crystal & symmetry & case & theory & remark & result \\
\hline
rhombohedral In$_{4}$NAs$_{3}$ & R3m & -2.4% (0001) biaxial strain, out-of-plane dimension fixed & optB88-vdW & - & electronic density of states near the Fermi level (within about 0.2 eV) 0.114 states/eV per atom; total energy per atom referenced to zero strain 12.50 meV atom⁻¹; mean in-plane normal stress in the tension-positive convention -3.340 GPa \\
La2NiAg & P4/mmm & - & HSE12s & - & electronic density of states near the Fermi level (within about 0.2 eV) 0.916 states/eV per atom; mean Fermi velocity ⟨v$_{F}$⟩ 4.600 10⁵ m/s \\
B20 NiSi & P213 & +1.2% uniaxial strain along [001] & r²SCAN & - & electronic density of states near the Fermi level (within about 0.2 eV) 0.307 states/eV per atom; total energy per atom referenced to zero strain 0.531 meV atom⁻¹; longitudinal stress in uniaxial tension (+) or compression (−) 1.041 GPa \\
orthorhombic WMoRu$_{3}$Ag$_{3}$ & Amm2 & - & GGA-PBEsol & - & electronic density of states near the Fermi level (within about 0.2 eV) 0.624 states/eV per atom; Hill shear modulus 91.43 GPa; polycrystalline Young's modulus (Hill) 238.6 GPa; Hill-averaged Poisson ratio 0.305; longitudinal wave velocity of the polycrystalline aggregate 5.096 km s⁻¹; S-wave velocity of the polycrystalline material 2.699 km s⁻¹ \\
inverse Heusler Fe$_{2}$CoSi & - & (001) biaxial strain, ε = +0.75% & SCAN+rVV10 & - & electronic density of states near the Fermi level (within about 0.2 eV) 0.359 states/eV per atom; mean Fermi velocity ⟨v$_{F}$⟩ 4.449 10⁵ m/s; spin polarization near the Fermi level 48.89 %; largest single-site spin moment (m$_{max}$) 2.773 Bohr magnetons; total energy per atom referenced to zero strain 1.351 meV atom⁻¹; mean in-plane normal stress in the tension-positive convention 2.476 GPa \\
FrRhF6 & R-3 & - & GGA-PBEsol & - & electronic density of states near the Fermi level (within about 0.2 eV) 0.955 states/eV per atom; spin polarization near the Fermi level -100 %; Hill shear modulus 4.60 GPa; polycrystalline Young's modulus (Hill) 11.78 GPa; stiffness matrix element C11 16.58 GPa; stiffness matrix element C12 4.10 GPa \\
trigonal Rh$_{3}$NiGa$_{2}$ & P$\bar{3}$m1 & - & LDA & - & electronic density of states near the Fermi level (within about 0.2 eV) 1.121 states/eV per atom; largest single-site spin moment (m$_{max}$) 0.000 Bohr magnetons \\
NbVFe & Imma & +2.4% biaxial strain in the (010) plane & r²SCAN & doubtful & electronic density of states near the Fermi level (within about 0.2 eV) 0.834 states/eV per atom; spin polarization near the Fermi level 27.12 %; largest single-site spin moment (m$_{max}$) 2.078 Bohr magnetons; total energy per atom referenced to zero strain -65.76 meV atom⁻¹; mean in-plane normal stress in the tension-positive convention -2.188 GPa \\
Rh2CuIn3 & Cmmm & - & GGA-PBEsol & - & electronic density of states near the Fermi level (within about 0.2 eV) 0.439 states/eV per atom \\
orthorhombic Ti$_{4}$Si$_{3}$Ge & Cmmm & - & optB88-vdW & - & electronic density of states near the Fermi level (within about 0.2 eV) 0.573 states/eV per atom \\
trigonal CaScCu$_{2}$Pb$_{2}$ & P$\bar{3}$m1 & (0001) biaxial strain, ε = +0.5% & r²SCAN & - & electronic density of states near the Fermi level (within about 0.2 eV) 0.429 states/eV per atom; mean in-plane normal stress in the tension-positive convention 0.626 GPa \\
Au2ZrP2 & P-3m1 & - & WC & - & electronic density of states near the Fermi level (within about 0.2 eV) 0.165 states/eV per atom \\